First-principles data

Formula, System, Theory, Remark, Atomic moment of calcium by Hirshfeld analysis [Bohr magnetons], net spin moment [Bohr magnetons]
one Ca atom on suspended single-layer 1H-MoS2 with one O substituting for S on the upper side, adsorption site on approach from below, r2SCAN+rVV10, the spin state depends on the k-mesh, 0.05, 2